First-principles data

formula	space group	case	functional	remark	result	expt.
Cd3STe2	P3m1, trigonal	-	DFT (r2SCAN)	-	a 4.477 angstrom; unit cell dimension c 10.98 angstrom	-
Sc2AsS	R-3m, rhombohedral	substitutional La impurity at the Sc site, site fraction 1/14	DFT (r2SCAN)	-	a 3.825 angstrom; unit cell dimension c 18.71 angstrom; average nearest-neighbor distance at the 6-coordinate dopant site 2.858 angstrom; relative change in volume per atom 3.321 %	-
NaLaHf2O6	Imm2	-	DFT (r2SCAN)	-	a 5.768 angstrom; lattice constant b 8.045 angstrom; unit cell dimension c 5.721 angstrom	-
Mn5Fe5Ga2	C2/m, monoclinic	-	DFT (PBEsol)	doubtful	a 10.72 angstrom; lattice constant b 3.556 angstrom; unit cell dimension c 7.838 angstrom; cell angle beta (conventional cell) 117.1 degrees	-
niobium diphosphide (NbP2)	P-1, triclinic	-	DFT (r2SCAN)	-	a 3.292 angstrom; lattice constant b 4.727 angstrom; unit cell dimension c 6.843 angstrom; theoretical density 5.342 g/cm³; average nearest-neighbor distance 2.457 angstrom; mean separation ⟨d⟩ between niobium and its 11 closest neighbors 2.762 angstrom	NbP2 (C2/m): density = 5.392 g/cm³ (X-ray)
AlB2-type chromium diboride	-	substitutional Ti impurity at the Cr site, site fraction 1/8	DFT (r2SCAN)	-	a 2.984 angstrom; unit cell dimension c 3.082 angstrom; average nearest-neighbor distance at the 12-coordinate dopant site 2.329 angstrom; relative change in volume per atom 1.182 %	-
Ba7Al4Ge9	Fmm2	Hg substituting for Al (4-fold site), 1 in 8	DFT (r2SCAN)	-	a 10.41 angstrom; lattice constant b 26.04 angstrom; unit cell dimension c 8.682 angstrom; average nearest-neighbor distance at the 4-coordinate dopant site 2.704 angstrom; relative change in volume per atom 0.853 %	-
ordered In0.75Ga0.25Sb	P-4m2, tetragonal	substitutional Ge impurity at the Ga site, site fraction 1/4	DFT (r2SCAN)	-	a 4.612 angstrom; unit cell dimension c 12.75 angstrom; average nearest-neighbor distance at the 4-coordinate dopant site 2.734 angstrom; relative change in volume per atom 0.479 %	-